Computed values

1. Li3MgPd2Si2 [P-4m2]: r²SCAN, for the best-conducting or the mean polarisation lowest plasmon energy (best-conducting or mean polarization) 2.61 eV
2. K2Ca4USi4O16 [P-1]: r2SCAN static dielectric constant κ 8.8
3. intermetallic Li2MgIn3 [Pmma], wavelength: 200, thickness: 10: r2SCAN C* 6, solar absorptance αs (flat surface) 19 %, T_vis (daylight, 10 nm thick film) 24 %, energy width of the hyperbolic regime 0.00 eV, 200 nm reflectivity contrast between light polarizations 9 points
4. Ba2BiTaO6 [C2/m]: r2SCAN CBM effective mass 0.55 m_0